DFT results

revPBE predicts that a (100)-oriented surface of Cd<sub>3</sub>SSe<sub>2</sub> in #119 (slab thickness = 8.6 Å) has a CBM depth below vacuum of 4.1 eV.